NaGeP in P63mc by GGA-PBEsol → mean electron mass 0.26 electron masses
Ga5Al2P7 (gallium aluminum phosphide) in R3m, neutral Ga-site vacancy (site 5 of 5), 42-atom cell, chemical potentials of the pure elements by r²SCAN+D3(BJ)-ATM (remark: doubtful: it includes the strain energy of another functional's geometry) → defect formation energy 5.01 eV
ordered Sn1.5Ge2.5C in Imm2, P substituting for Ge (next to 2 Ge and 2 Sn), 1/25 substitution by optPBE-vdW → density of states within about 0.4 eV of the Fermi level 0.204 states/eV per atom
ordered PtSe1.5Te0.5 in P2_1/m by rVV10 → volume 23.1 Å³ per atom
Ga2S2Te in I41md, Sn substituting for Te, 1 in 6 by HSE → theoretical gap between filled and empty levels 1.198 eV
Cu2GeSSe2 in Cm, P substituting for S, 1/6 substitution by r²SCAN+D3(BJ) → substitution energy 0.45 eV
Ga2TaNbO8 in P2 by HSE → theoretical band gap 4.88 eV
In2AlN2As in Imm2, (100) surface, 3.7 Å film by r²SCAN → surface energy 0.67 J/m²
Br10Cl2CsIr2Rb3 in Pmm2 by LDA → density of states within about 0.4 eV of the Fermi level 0.844 states/eV per atom
NiAl2O4 in I41/amd, Ag substituting for Ni, 1 in 4 by WC (remark: doubtful: it includes the strain energy of another functional's geometry) → substitution energy 1.61 eV
MoNi3 in Pmmn, (001) surface, 8.8 Å film by r²SCAN → mean distance to the nearest neighbour 2.457 Å, distance between the film's outermost nuclei 7.103 Å, shortest distance between two atoms 2.436 Å
intermetallic TiRh5Zn2 in I4/mmm, (100) slab, 7.8 Å thick by HSE12 → theoretical band gap 0.00 eV